{"formula": "Ti6MoCo5", "sg": "Immm", "case": "(001) surface, 6.3 Å film", "xc": "PBEsol+DMFT", "largest persistent d-electron local moment in the paramagnet [μB]": 0.167, "largest unscreened (instantaneous) d-shell local moment [μB]": 1.705, "quasiparticle mass renormalization": 1.266}
{"formula": "Ruddlesden–Popper Mn2Ca3O7", "sg": "Cmc2_1", "xc": "PBEsol+DMFT", "remark": "not the ground state", "largest persistent d-electron local moment in the paramagnet [μB]": 2.919, "largest unscreened (instantaneous) d-shell local moment [μB]": 3.128}
{"formula": "Co3Fe2", "case": "slab model of the (0001) surface, approx. thickness: 10 Å, orientation: {111} (parent cubic basis), substitution: Mn for outermost Fe", "xc": "PBEsol+DMFT", "largest persistent d-electron local moment in the paramagnet [μB]": 2.050, "largest unscreened (instantaneous) d-shell local moment [μB]": 2.819}
{"formula": "Ni2SnSe3", "sg": "P-3m1", "case": "(0001)-oriented surface, thickness t = 5.1 Å", "xc": "PBEsol+DMFT", "largest persistent d-electron local moment in the paramagnet [μB]": 0.194, "largest unscreened (instantaneous) d-shell local moment [μB]": 1.099, "quasiparticle mass renormalization": 1.189}
{"formula": "FeCu3S4", "sg": "I-42m", "xc": "PBEsol+DMFT", "largest persistent d-electron local moment in the paramagnet [μB]": 1.695, "largest unscreened (instantaneous) d-shell local moment [μB]": 2.363}
{"formula": "Ni4RuSi10", "sg": "C2/m", "xc": "PBEsol+DMFT", "largest persistent d-electron local moment in the paramagnet [μB]": 0.023, "largest unscreened (instantaneous) d-shell local moment [μB]": 1.339}
{"formula": "AgCo7Ta4", "sg": "R-3m", "xc": "PBEsol+DMFT", "largest persistent d-electron local moment in the paramagnet [μB]": 0.312, "largest unscreened (instantaneous) d-shell local moment [μB]": 1.508}
{"formula": "NiS2 (nickel disulfide)", "case": "slab model of the (100) surface, thickness ≈ 9 Å, Se substituted for the outermost S", "xc": "PBEsol+DMFT", "largest persistent d-electron local moment in the paramagnet [μB]": 0.298, "largest unscreened (instantaneous) d-shell local moment [μB]": 1.108, "quasiparticle mass renormalization": 1.607}
{"formula": "PdTeI2", "sg": "P2_1/m", "xc": "PBEsol+DMFT", "largest persistent d-electron local moment in the paramagnet [μB]": 0.014, "largest unscreened (instantaneous) d-shell local moment [μB]": 0.713, "quasiparticle mass renormalization": 1.011}
{"formula": "CuCoCaGe2", "sg": "I-4m2", "case": "neutral antisite germanium on the cobalt sublattice (Ge_Co), cell size N_atoms = 25", "xc": "PBEsol+DMFT", "largest persistent d-electron local moment in the paramagnet [μB]": 0.389, "largest unscreened (instantaneous) d-shell local moment [μB]": 1.405}
{"formula": "AlCuAgMn", "sg": "F-43m", "xc": "PBEsol+DMFT", "largest persistent d-electron local moment in the paramagnet [μB]": 3.492, "largest unscreened (instantaneous) d-shell local moment [μB]": 3.629}
{"formula": "ZnTaTi2", "sg": "P4/mmm", "xc": "PBEsol+DMFT", "largest persistent d-electron local moment in the paramagnet [μB]": 0.220, "largest unscreened (instantaneous) d-shell local moment [μB]": 1.674, "quasiparticle mass renormalization": 1.148}
{"formula": "CrCuGeS4", "sg": "C2/m", "xc": "PBEsol+DMFT", "largest persistent d-electron local moment in the paramagnet [μB]": 3.066, "largest unscreened (instantaneous) d-shell local moment [μB]": 3.295}
{"formula": "Au2Pd5Te", "sg": "I4/mmm", "xc": "PBEsol+DMFT", "largest persistent d-electron local moment in the paramagnet [μB]": 0.032, "largest unscreened (instantaneous) d-shell local moment [μB]": 0.658, "quasiparticle mass renormalization": 1.050}
{"formula": "Pd3Fe", "sg": "P6_3/mmc", "xc": "PBEsol+DMFT", "largest persistent d-electron local moment in the paramagnet [μB]": 3.018, "largest unscreened (instantaneous) d-shell local moment [μB]": 3.120}
{"formula": "MnNi3", "sg": "R-3m", "xc": "PBEsol+DMFT", "largest persistent d-electron local moment in the paramagnet [μB]": 3.333, "largest unscreened (instantaneous) d-shell local moment [μB]": 3.542}
{"formula": "Sn2Ni3Sb2", "sg": "Cm", "xc": "PBEsol+DMFT", "largest persistent d-electron local moment in the paramagnet [μB]": 0.046, "largest unscreened (instantaneous) d-shell local moment [μB]": 0.958, "quasiparticle mass renormalization": 1.178}
{"formula": "V2FeAg2KO8", "sg": "P-3", "xc": "PBEsol+DMFT", "remark": "not the ground state", "largest persistent d-electron local moment in the paramagnet [μB]": 4.655, "largest unscreened (instantaneous) d-shell local moment [μB]": 4.691}
{"formula": "PdFeYSi2", "sg": "I-4m2", "xc": "PBEsol+DMFT", "largest persistent d-electron local moment in the paramagnet [μB]": 0.587, "largest unscreened (instantaneous) d-shell local moment [μB]": 1.803, "quasiparticle mass renormalization": 1.443}
{"formula": "Al4Rh3", "sg": "R-3m", "xc": "PBEsol+DMFT", "largest persistent d-electron local moment in the paramagnet [μB]": 0.040, "largest unscreened (instantaneous) d-shell local moment [μB]": 1.117}
{"formula": "V2CoNi2Si4", "sg": "P3m1", "case": "Zn substituting for Ni (next to 2 Si and 6 V), 1 in 8", "xc": "PBEsol+DMFT", "largest persistent d-electron local moment in the paramagnet [μB]": 0.681, "largest unscreened (instantaneous) d-shell local moment [μB]": 2.079}
{"formula": "ZnVHf2", "sg": "P4/mmm", "case": "neutral antisite zinc on the vanadium sublattice (Zn_V), cell size N_atoms = 32", "xc": "PBEsol+DMFT", "largest persistent d-electron local moment in the paramagnet [μB]": 1.647, "largest unscreened (instantaneous) d-shell local moment [μB]": 2.390}
{"formula": "AgVTiZr3", "sg": "I4/mmm", "xc": "PBEsol+DMFT", "largest persistent d-electron local moment in the paramagnet [μB]": 1.009, "largest unscreened (instantaneous) d-shell local moment [μB]": 2.171, "quasiparticle mass renormalization": 1.413}
{"formula": "RhCo7", "sg": "Imm2", "xc": "PBEsol+DMFT", "largest persistent d-electron local moment in the paramagnet [μB]": 0.727, "largest unscreened (instantaneous) d-shell local moment [μB]": 1.613, "quasiparticle mass renormalization": 2.037}